Computed values

| Crystal | Symmetry | Case | Functional | Semilocal ionisation energy [eV] | Semilocal electron affinity [eV] |
|---|---|---|---|---|---|
| YBi₂O₂Cl₅(010) | Cmcm | - | r2SCAN+rVV10 | 8.95 | 6.17 |
| BeGa₂I₄(101̄) | P2₁ | against: Si | r2SCAN+rVV10 | 5.60 | 3.00 |
| ThTeF₂(101) | P4/nmm | - | r2SCAN+rVV10 | 6.15 | 4.13 |
| TlLaOF₂(001) | P4/nmm | - | r2SCAN+rVV10 | 4.95 | 2.13 |
| Mg₂AlTaO₆(112̄0) | R3 | against: InP | r2SCAN | 7.78 | 2.71 |
| NaCaSb3O9 | R-3 | (0001) surface | r2SCAN | 5.55 | 1.90 |
| SrOsO₅(011) | P2₁2₁2₁ | - | r2SCAN+rVV10 | 7.52 | 5.57 |
| PbZnF6 | R-3 | (01-12) surface | r2SCAN+rVV10 | 10.24 | 7.71 |